Formula  Method  Activation barrier from the adsorbed reactant [eV]
the reaction NO* → N* + O* on Si-terminated Mo5Si3(110)  RPBE//rev-vdW-DF2  0.31